one O atom on free-standing graphene with a trivacancy by r²SCAN+rVV10 (remark: not checked against measurements; roughly relaxed, and needn't be a minimum or a saddle) -> total energy referenced to the isolated atom, held at the widest channel's constriction -4.83 eV
one Br atom on free-standing graphene with a single C vacancy whose 3 rim atoms are replaced by N by r²SCAN+rVV10 (remark: r2SCAN+rVV10 missed the one such barrier measured; bonds of the sheet break open) -> saddle-point energy for passage through the sheet relative to the isolated atom 5.44 eV, E$_{TS}$ for penetration relative to ½ Br$_{2}$ 6.60 eV, energy relative to an adatom on the pristine sheet, at the transition state for passing through 6.18 eV
one Mo atom on a substrate-free 1T-SnS$_{2}$ single layer with an isolated S vacancy in the upper atomic plane of S by HSE06+rVV10 on r²SCAN+rVV10 geometries (remark: the same calculation in r2SCAN+rVV10 missed its lab check; may not be converged) -> saddle-point energy for permeation relative to the free atom -3.63 eV, transition-state energy for passing through the sheet, relative to an adatom on the pristine sheet -0.10 eV